Simulation summary

Q: What does DD-PBE0 on HSE06 geometries give for a Mg atom occupying a Si lattice site (Mg_Si) in 4H-SiC (4H polytype, charge -1, spin 1/2, on the quasi-cubic site of Si, about Cs symmetry, nucleus: C with 3 Si at 1.82 to 1.83 Å and 1 Mg at 2.08 Å, 3.45 Å from the atom with the most spin, mean of 2 alike)?
A: The ¹³C Fermi contact term a is 5.43 MHz, the dipolar part of the ¹³C hyperfine interaction, (A∥ − A_iso)/2 is 7.46 MHz and the net spin within the atom's Voronoi cell is 0.072 electrons.